First-principles data

With r2SCAN meta-GGA, we obtain for ScZr2ZnN (P4/mmm) an average interband dielectric loss factor ε″ over the 800–2500 nm band of 13.

With r2SCAN meta-GGA, we obtain for Y4BS3 (Cmmm) an average interband dielectric loss factor ε″ over the 800–2500 nm band of 9.8.

With r2SCAN meta-GGA, we obtain for AgAu5Al4 (Immm) an average interband dielectric loss factor ε″ over the 800–2500 nm band of 47.

With r2SCAN meta-GGA, we obtain for Ti2GeSi3 (Pmmn) an average interband dielectric loss factor ε″ over the 800–2500 nm band of 26.

Calculations on MnCoIr6 (P4/mmm) with r2SCAN meta-GGA yield an average interband dielectric loss factor ε″ over the 800–2500 nm band of 83.

Calculations on CrRhO4 (Cmmm) with r²SCAN+U yield an average interband dielectric loss factor ε″ over the 800–2500 nm band of 13.

Calculations on Sc3HfZr4 (Pmm2) with r2SCAN meta-GGA yield an average interband dielectric loss factor ε″ over the 800–2500 nm band of 32.

With r2SCAN meta-GGA, we obtain for ScNb4C4 (I4/m) an average interband dielectric loss factor ε″ over the 800–2500 nm band of 37.

Calculations on Ca3Mg2Sn4 (C2/m) with r2SCAN meta-GGA yield an average interband dielectric loss factor ε″ over the 800–2500 nm band of 10.

With r2SCAN meta-GGA, we obtain for Ta4ZnGeC2 (P-6m2) an average interband dielectric loss factor ε″ over the 800–2500 nm band of 45.

With r2SCAN meta-GGA, we obtain for CaCu4Au8 (I4/mmm) an average interband dielectric loss factor ε″ over the 800–2500 nm band of 56.

With r2SCAN meta-GGA, we obtain for Nb2PtN (Cmcm) an average interband dielectric loss factor ε″ over the 800–2500 nm band of 39.